With r2SCAN+U, we obtain for rhombohedral MnCoLa2O6 a rms displacement along one axis at 298 K (La) of 0.074 Å, a rms displacement along one axis at 298 K (Co) of 0.062 Å, a rms displacement along one axis at 298 K (Mn) of 0.055 Å and a rms displacement along one axis at 298 K (O) of 0.093 Å.
With DFT (r2SCAN), we obtain for NaKSi2O5 (P21/c, No. 14) an isochoric specific heat at 298 K of 0.781 J/(g K).
With r2SCAN+rVV10, we obtain for AuRbBr4 (P21/c, No. 14) (temp. 300 K) a frequency below which heat is carried in 100 nm grains (50%) of 21 cm-1 and a frequency below which heat is carried in 100 nm grains (90%) of 52 cm-1.
Calculations on MgCaF4 (C2/c, No. 15) with DFT (r2SCAN) yield a highest phonon frequency of 583 cm-1, a highest longitudinal phonon frequency at gamma of 583 cm-1, a mean phonon frequency of 288 cm-1, a Debye temperature of the mean phonon frequency of 553 K, a widest phonon gap of 0 cm-1 and a zero point energy of 53.6 meV/atom.